Ca4NiSe6 in R-3c, rhombohedral / DFT (r2SCAN) (remark: doubtful: the gap is so narrow that the bands may be inverted) / hole mass (harmonic mean over directions): 0.399 m_e